First-principles data

Crystal, Symmetry, Case, Theory, Remark, Result
Pt₄PdNi₅ intermetallic, "P4/mmm, tetragonal", -, EAM (force field), -, volume 12.7 Å³ per atom
InB₃N₄, "Cm, monoclinic", -, DFT (PBEsol), -, volume 10.2 Å³ per atom
C₂H₆Cl₅TaTe, "Cmc2₁, orthorhombic", P = 3 GPa, HSE06+D3(BJ), -, calculated smallest direct gap 2.537 eV; hole mass (harmonic mean over directions) 1.245 m_e
C₁₀H₈Cl₂CuI₂N₂, "P1̄, triclinic", "+1.5% strain along [100], no Poisson relaxation", HSE06+D3(BJ), -, calculated band gap 3.00 eV
SnInBiTe₄ (tin indium bismuth telluride), -, nanosheet, DFT-LDA, doubtful, ionization energy 5.29 eV
Y₄Al₃N₇ (yttrium aluminum nitride), "R3m, rhombohedral", -, PET-OMAD-S (machine-learned potential), -, lowest optical phonon at the zone centre (negative if imaginary) 66.48 cm⁻¹
La₂Ni₄InSi₃ (lanthanum nickel indium silicide), "P4̄m2, tetragonal", -1.5% uniaxial deformation along [100], r2SCAN meta-GGA, -, lattice constant c 9.919 Å; density 6.957 g/cm³; mean distance to the nearest neighbour 2.542 Å; shortest distance from La to its first shell of neighbours 3.124 Å; longest distance from La to its first shell of neighbours 3.526 Å; mean transverse strain 0.478 %
HfVSe3Te, Pm, spins ferromagnetic, rev-vdW-DF2, -, volume 23.7 Å³ per atom